Simulation summary

At the r²SCAN level, Na2SrSnBr6 in #146 (remark: without LO-TO splitting) shows an ω_max(Γ) of 160 cm⁻¹.

According to GGA-PBEsol, TaNiAl in P-6m2 (remark: without LO-TO splitting) has an ω_max(Γ) of 387 cm⁻¹.

According to HSE06, W3Cr in #225 (remark: without LO-TO splitting) has an ω_max(Γ) of 268 cm⁻¹.

At the GGA-PBEsol level, CaCuTeF in P4/nmm (-1.5% biaxial strain in the (001) plane) (remark: without LO-TO splitting) shows an ω_max(Γ) of 300 cm⁻¹.